DFT results

Sn<sub>2</sub>AlMgSr in I-4m2 was studied in DFT (r2SCAN), where its abs(C<sub>Q</sub>) for Mg equals 0.888 MHz, its max. NQR freq. (Mg) equals 0.266 MHz, its EFG tensor eigenvalue V<sub>zz</sub> for Al equals 0.75 ×10²¹ V/m², its asymmetry parameter of the electric field gradient at Al equals 0.00, its abs(C<sub>Q</sub>) for Al equals 2.64 MHz and its max. NQR freq. (Al) equals 0.792 MHz.
AlGa<sub>6</sub>Sr<sub>12</sub> in Im-3 was studied in DFT (r2SCAN), where its abs(C<sub>Q</sub>) for Ga equals 21.9 MHz, its max. NQR freq. (Ga) equals 11.5 MHz and its EFG tensor eigenvalue V<sub>zz</sub> for Al equals 0.00 ×10²¹ V/m².